Compound, Space group, Case, Functional, Electron band mass [mₑ], measured
thortveitite-type scandium digermanate, -, -, "r2SCAN, without spin-orbit coupling, over all directions", 2.57, -
MgZn3O4, Cm, -, "HSE06 with spin-orbit coupling where it matters, over all directions", 0.29, -
ordered Sc₀.₁₂₅Al₀.₈₇₅N, No. 8, -, "r2SCAN, without spin-orbit coupling, over all directions", 0.32, -
O₈PbSi₃, No. 154, -, "r2SCAN, without spin-orbit coupling, over all directions", 1.08, -
InSe₂Y, No. 166, -, "HSE06 with spin-orbit coupling where it matters, over all directions", 0.81, -
N₃SrW, No. 1, -, "r2SCAN, without spin-orbit coupling, over all directions", 1.38, -
cubic germanium(II) telluride, No. 225, -, "HSE06 with spin-orbit coupling where it matters, over all directions", 0.09, -
In₂S₇Sn₃, No. 11, -, "HSE06 with spin-orbit coupling where it matters, over all directions", 0.57, -
3C-SiC, F-43m, -, "r2SCAN, without spin-orbit coupling, over all directions", 0.30, electron mass = 0.31 m_e (zincblende)
ZnCl2, I-42d, -, DFT-r2SCAN, 0.45, -
c-boron monoarsenide, -, -, "r2SCAN, without spin-orbit coupling, over all directions", 0.30, -
Ge₃Mg₂O₈, No. 212, -, "r2SCAN, without spin-orbit coupling, over all directions", 0.36, -
Lu₂PbS₄, No. 62, -, "r2SCAN+rVV10, without spin-orbit coupling, over all directions", 0.97, -
Ag2In2GeS6, Cc, -, "HSE06 with spin-orbit coupling where it matters, over all directions", 0.26, -
Ba3Ti3O6(BO3)2, P-62m, carriers: electrons, "HSE06 with spin-orbit coupling where it matters, over all directions", 1.17, -
tribarium tungstate, No. 225, -, DFT-r2SCAN, 0.70, -
Tl3IrCl6, P21/c, -, "r2SCAN+rVV10, without spin-orbit coupling, over all directions", 0.79, -
In₂P₄SnZn, No. 82, -, "HSE06 with spin-orbit coupling where it matters, over all directions", 0.11, -
Ge2Te3, P-1, carriers: electrons, "HSE06 with spin-orbit coupling where it matters, over all directions", 0.52, -
O₅Si₂Sr, No. 64, -, "r2SCAN, without spin-orbit coupling, over all directions", 0.45, -
Al₂InKTe₄, No. 97, -, DFT-r2SCAN, 0.48, -
ordered CdTe₀.₈₇₅S₀.₁₂₅, No. 216, -, DFT-r2SCAN, 0.12, -
O₉Ta₃Y, No. 11, -, "r2SCAN, without spin-orbit coupling, over all directions", 1.03, -
Br₉K₂Nb₃, No. 12, -, DFT-r2SCAN, 18.45, -
CdAs2O6, P-31m, -, "r2SCAN, without spin-orbit coupling, over all directions", 0.29, -
CaZn7O8, P3m1, -, "HSE06 with spin-orbit coupling where it matters, over all directions", 0.28, -
aluminium antimonide, No. 216, carriers: electrons, "HSE06 with spin-orbit coupling where it matters, over all directions", 0.35, "electron mass = 0.39 m_e (zincblende, X minimum)"
AlCNSi, No. 31, -, DFT-r2SCAN, 0.45, -
O₈SnTi₃, No. 71, -, DFT-r2SCAN, 1.05, -
MgCd7Te8, F-43m, -, "r2SCAN+rVV10, without spin-orbit coupling, over all directions", 0.11, -
K2MgSnTe4, I-42m, -, DFT-r2SCAN, 0.45, -
Cs2SiH6, Fm-3m, -, DFT-r2SCAN, 0.45, -